{"formula": "GdCrO4", "case": "(110) film, about 10 Å thick, with S for the outermost O", "xc": "r²SCAN", "electron work function [eV]": 5.6}
{"formula": "In3Ga2Te5", "sg": "I4/mmm", "case": "(110) surface, 12.1 Å film", "xc": "HSE12", "electron work function [eV]": 4.6}